Computed values

1. CaLaRh5As2 (P4/mmm): r2SCAN average QTAIM atomic volume of Ca 13.2 Å3, average QTAIM atomic volume of La 18.0 Å3, average QTAIM atomic volume of Rh 18.8 Å3, average QTAIM atomic volume of As 17.7 Å3
2. ZrH2I2Br2 (C2/m): r2SCAN+rVV10 volume per atom 28.5 Å³ per atom
3. trigonal Pt3Rh2Se10 (P-3m1): r2SCAN+rVV10 C11 159 GPa, C12 69.4 GPa, C13 32.6 GPa, C33 40.6 GPa, C44 23.4 GPa, C14 -8.2 GPa
4. AgCrSe2 (R3m): r2SCAN formation energy -0.58 eV atom⁻¹
5. monoclinic Sr7Ir4O15 (P21): r2SCAN C46 -2.4 GPa
6. monoclinic K2TlAcO4 (P2/m): r2SCAN hull distance 62 meV per atom, cohesive energy 4.25 eV atom⁻¹, density ρ 6.65 g/cc, formation energy with SOC -1.904 eV atom⁻¹
7. monoclinic Ca2YNi4Ga2 (C2/m): r2SCAN average QTAIM atomic volume of Ca 13.9 Å3, average QTAIM atomic volume of Y 17.2 Å3, average QTAIM atomic volume of Ni 19.2 Å3, average QTAIM atomic volume of Ga 20.0 Å3
8. hexagonal La3IrGa3Si2 (P-62m): r2SCAN ρλ along the worst axis 48.4 ×10⁻¹⁶ Ω m²
9. monoclinic MnZr4Se8 (C2/m): r2SCAN maximum local spin magnetic moment μ_spin within a sphere 4.18 μ_B
10. CaSc2ZrO6 (R3): r2SCAN shifted to the HSE06 gap refractive index n (λ → ∞) 1.97, optical permittivity ε_opt 3.86, RI at 589 nm 2.00, long-wavelength birefringence 0.053, birefringence at a wavelength of 589 nm 0.057, Abbe number 41
11. tetragonal VPt9In2 (P4/mmm): r2SCAN V-projected spin moment magnitude from a calculation with spin-orbit coupling 1.29 μ_B
12. trigonal CrNi3Sb4 (P-3m1): r2SCAN interband part of Im ε(ω) at a photon energy of 0.5 eV 72, interband part of Im ε(ω) at a photon energy of 0.75 eV 42, interband part of Im ε(ω) at a photon energy of 1 eV 30, interband part of Im ε(ω) at a photon energy of 1.25 eV 25, interband part of Im ε(ω) at a photon energy of 1.5 eV 21, interband part of Im ε(ω) at a photon energy of 2 eV 17
13. LaPd2As2 (I4/mmm): r2SCAN Drude plasma frequency 4.11 eV, root mean square (RMS) electron velocity on the Fermi surface 6.38 ×10⁵ m/s, electrical resistivity times electron MFP 19.1 ×10⁻¹⁶ Ω m², lowest plasma frequency ωp 3.87 eV, max. plasma freq. 4.56 eV, best-axis ρλ 15.2 ×10⁻¹⁶ Ω m²
14. tetragonal Er2Os3Ga10 (P4/mbm): r2SCAN DOS at EF with SOC 0.19 per eV per atom
15. tetragonal Pd3InAl2 (P4/mmm): r2SCAN (remark: metallic, and in good metals electrons carry most of the heat) K/μ 2.88, longitudinal sound velocity vL 5.01 km/s, transverse acoustic velocity 2.44 km/s, average acoustic velocity 2.74 km/s, Debye temperature 329 K, κL,min 0.89 W m-1 K-1
16. CePdGa6 (P4/mmm): r2SCAN Ce local moment 1.01 μ_B